Ni7Zn (Fm-3m, no. 225); LDA; electronic density of states near the Fermi level (within about 0.4 eV) 1.415 states/eV per atom; spin polarization near the Fermi level -37.78 %; maximum site-projected spin moment 0.446 Bohr magnetons
ZrPd4Zn5 (P4/mmm, no. 123); r²SCAN; electronic density of states near the Fermi level (within about 0.4 eV) 0.406 states/eV per atom
Ti4MoSi3 (Cmmm, no. 65); optPBE-vdW; electronic density of states near the Fermi level (within about 0.4 eV) 0.804 states/eV per atom
W2SiGe3 (Amm2, no. 38); PBEsol; electronic density of states near the Fermi level (within about 0.4 eV) 0.370 states/eV per atom
SnGe5 (Pmm2, no. 25), P substitutional on Ge (site 4 of 7), 1 in 20; HSE06; electronic density of states near the Fermi level (within about 0.4 eV) 0.145 states/eV per atom
hexagonal GdH3 (P-3c1, no. 165); SOGGA; electronic density of states near the Fermi level (within about 0.4 eV) 0.024 states/eV per atom; maximum site-projected spin moment 6.804 Bohr magnetons
Pd5Au2Ag (Pbam, no. 55), neutral Pd vacancy (site 2 of 3), 32-atom cell; PBEsol; electronic density of states near the Fermi level (within about 0.4 eV) 1.113 states/eV per atom
Y3Au7Ga4 (P-1, no. 2), neutral Y vacancy (site 1 of 2), 28-atom cell; MS0; electronic density of states near the Fermi level (within about 0.4 eV) 0.426 states/eV per atom
D022 NbPd3 (I4/mmm), Mg substituting for Pd (site 2 of 2), 1 in 27; PBEsol; electronic density of states near the Fermi level (within about 0.4 eV) 0.520 states/eV per atom
Ta4TiRu7 (P3m1); MS0; electronic density of states near the Fermi level (within about 0.4 eV) 1.053 states/eV per atom
Pt3SSe3Te2 (Cm, no. 8), neutral Se-on-Te antisite (site 1 of 2), 27-atom cell; rVV10; electronic density of states near the Fermi level (within about 0.4 eV) 0.299 states/eV per atom
Yb2CN2O2 (P-3m1); PBEsol; electronic density of states near the Fermi level (within about 0.4 eV) 3.234 states/eV per atom
MgRh2Si (Fm-3m, no. 225), neutral Rh vacancy, 32-atom cell; AM05; electronic density of states near the Fermi level (within about 0.4 eV) 0.320 states/eV per atom
V3CrSe8 (R-3m, no. 166); vdW-DF2; electronic density of states near the Fermi level (within about 0.4 eV) 0.652 states/eV per atom; spin polarization near the Fermi level -17.29 %; maximum site-projected spin moment 2.283 Bohr magnetons
NbTi2SnS8 (C2, no. 5); r²SCAN; electronic density of states near the Fermi level (within about 0.4 eV) 0.325 states/eV per atom
NbWS3Te (Pmm2, no. 25); r2SCAN+rVV10; electronic density of states near the Fermi level (within about 0.4 eV) 0.408 states/eV per atom